Within PET-OMat-S (machine-learned potential), Zr2AgIn (P4mm) is found to have an E_f of -0.09 eV/atom. Within GGA-PBEsol, Pt3Zn3In2 (Pmm2) is found to have an E_f of -0.34 eV/atom.